DFT results

Formula & Symmetry & Theory & Remark & Result \\
\hline
Ti5AuIn4 & P4/mmm & r2SCAN & - & V/N 18.6 Å³/atom \\
cubic Hf$_3$Zn$_3$C & Fd-3m & r2SCAN & - & V/N 15.6 Å³/atom \\
Y10RuAl3 & P63/mmc & r2SCAN & - & bulk modulus B 54 GPa \\
monoclinic Fe$_2$Pt$_6$Au & C2/m & r2SCAN & - & first-neighbor distance r(Fe–Pt) 2.69 Å; first-neighbor distance r(Pt–Au) 2.75 Å \\
Pa2PI2 & P-3m1 & r2SCAN+rVV10 & - & reflectivity for light of wavelength 450 nm 31 %; reflectivity for light of wavelength 550 nm 23 %; reflectivity for light of wavelength 633 nm 28 %; reflectivity for light of wavelength 650 nm 28 % \\
rhombohedral Sr$_2$NiPt & R3m & r2SCAN+rVV10 & metallic, and in good metals electrons carry most of the heat & B/G ratio 2.32; longitudinal sound velocity v$_L$ 2.94 km s⁻¹; transverse speed of sound 1.54 km s⁻¹; average sound speed v$_{avg}$ 1.72 km s⁻¹; T$_D$ 164 K; theoretical minimum κ$_L$ 0.34 W m-1 K-1 \\
monoclinic Sr$_3$Ag$_2$Sn$_7$ & P2/m & r2SCAN & - & ε$_2$^inter(0.5 eV) 102; ε$_2$^inter(0.75 eV) 78; ε$_2$^inter(1 eV) 42; ε$_2$^inter(1.25 eV) 30; ε$_2$^inter(1.5 eV) 22; ε$_2$^inter(2 eV) 16 \\
LaPd2Zn2 & I4/mmm & r2SCAN & metallic, and in good metals electrons carry most of the heat & B/G ratio 7.11; longitudinal sound velocity v$_L$ 3.74 km s⁻¹; transverse speed of sound 1.29 km s⁻¹; average sound speed v$_{avg}$ 1.46 km s⁻¹; T$_D$ 162 K; theoretical minimum κ$_L$ 0.49 W m-1 K-1 \\
Ag5ZnAl & Cmcm & r2SCAN & - & ε$_2$^inter(0.5 eV) 74; ε$_2$^inter(0.75 eV) 58; ε$_2$^inter(1 eV) 42; ε$_2$^inter(1.25 eV) 26; ε$_2$^inter(1.5 eV) 20; ε$_2$^inter(2 eV) 14 \\
UAm3O7 & Cmcm & r2SCAN+U & - & V/N 15.1 Å³/atom \\
tetragonal Ca$_2$Cu$_6$P$_5$ & I4/mmm & r2SCAN & - & bulk modulus B 107 GPa \\
orthorhombic C$_6$H$_7$NO$_3$S & Pca2$_1$ & r2SCAN+rVV10 & - & average Bader charge of C 0.01 e; average Bader charge of H 0.29 e; average Bader charge of O -1.41 e; average Bader charge of N -1.22 e; average Bader charge of S 3.40 e \\
tetragonal K$_3$PdCl$_5$ & P4/mbm & r2SCAN+rVV10 & - & average Bader charge of K 0.87 e; average Bader charge of Pd 0.64 e; average Bader charge of Cl -0.65 e \\
Pd6In2P & P-62m & r2SCAN & - & ε$_2$^inter(3 eV) 9.0; ε$_2$^inter(5 eV) 6.3 \\
monoclinic Zr$_3$PtGa$_3$ & C2/m & r2SCAN & - & ε$_2$^inter(3 eV) 13; ε$_2$^inter(5 eV) 10 \\
C18H26N2O20Yb2 & P-1 & r2SCAN+rVV10 & - & average volume of nitrogen atoms by Bader partitioning 15.0 Å3; average volume of hydrogen atoms by Bader partitioning 3.4 Å3; average volume of ytterbium atoms by Bader partitioning 11.8 Å3; average volume of carbon atoms by Bader partitioning 8.1 Å3; average volume of oxygen atoms by Bader partitioning 16.8 Å3 \\
LaY4Pd5 & P4/mmm & r2SCAN & - & 11 component of the elastic stiffness tensor in Voigt notation 137 GPa; 12 component of the elastic stiffness tensor in Voigt notation 67.4 GPa; 13 component of the elastic stiffness tensor in Voigt notation 68.5 GPa; 33 component of the elastic stiffness tensor in Voigt notation 146 GPa; 44 component of the elastic stiffness tensor in Voigt notation 22.2 GPa; 66 component of the elastic stiffness tensor in Voigt notation 29.1 GPa \\
monoclinic Ca$_2$GaNbO$_6$ & C2/m & r2SCAN & - & number of electrons in occupied 2p states per O atom 5.1; mean energy of the filled oxygen 2p states measured from the valence band edge -1.94 eV \\
Y2Pd4InSn3 & P-4m2 & r2SCAN & - & CIELAB lightness L* 75; CIE a* 4; CIELAB b* 10; C* value in CIELAB color space 11 \\
monoclinic Cs$_2$Zn$_2$O$_3$ & C2/m & r2SCAN & - & electron band mass 0.34 mₑ \\
tetragonal Mg$_5$Ag$_2$In & I4/mcm & r2SCAN & - & V/N 21.0 Å³/atom \\
monoclinic ZrNiPt$_6$ & C2/m & r2SCAN & - & V/N 15.4 Å³/atom \\
tetragonal Ca$_2$Ni$_3$PdAs$_4$ & P-4m2 & r2SCAN & - & 3d-projected local density of states at the Fermi level per eV per calcium atom 0.25; 3d-projected local density of states at the Fermi level per eV per nickel atom 0.68; 4d-projected local density of states at the Fermi level per eV per palladium atom 0.44; 4s-projected local density of states at the Fermi level per eV per arsenic atom 0.054; 4p-projected local density of states at the Fermi level per eV per arsenic atom 0.41 \\
monoclinic Ru$_2$SeS$_3$ & P2$_1$ & r2SCAN & - & 11 component of the elastic stiffness tensor in Voigt notation 398 GPa; 12 component of the elastic stiffness tensor in Voigt notation 59.8 GPa; 13 component of the elastic stiffness tensor in Voigt notation 60.6 GPa; 22 component of the elastic stiffness tensor in Voigt notation 397 GPa; 23 component of the elastic stiffness tensor in Voigt notation 59.7 GPa; 33 component of the elastic stiffness tensor in Voigt notation 397 GPa \\